Computed values

HSE06+D3(BJ) run on (V_O + F) near the interface of monolayer WS2 with an overlying amorphous HfO2 film, 1.1 Å into the a-HfO2 from interface 1 (remark: one site in one model; the defect moves or rebonds away from this site; a lower structure may be missing; not checked against measurements) finished: binding energy (positive if bound) relative to interstitial F 5.1 Å into the amorphous HfO2 (Fermi level at the VBM of monolayer WS2) = 1.93 eV, binding energy (positive if bound) relative to interstitial F 5.1 Å into the amorphous HfO2 (Fermi level at mid-gap of monolayer WS2) = 1.93 eV, binding energy (positive if bound) relative to interstitial F 5.1 Å into the amorphous HfO2 (Fermi level at the CBM of monolayer WS2) = 1.93 eV